Computed values

Calculations on K2Au3 (Immm) (r2SCAN structure, axes a < b < c) with DFT-r2SCAN yield a ballistic conductance per unit area across the (111) plane of 0.323 ×10¹⁵ S/m².